DFT results

orthorhombic SiS2 (space group Ibam) | PBEsol+D3(BJ) (remark: doubtful: it relaxed to a cell whose proportions differ from the given one's by over 8%) | computed Eg^dir: 2.754 eV
Ga3AlN3Sb (space group Cm), on the lattice of In3AlN3Sb | DFT (r2SCAN) (remark: doubtful: the gap is so narrow that the bands may be crossed or inverted) | computed Eg^dir: 0.283 eV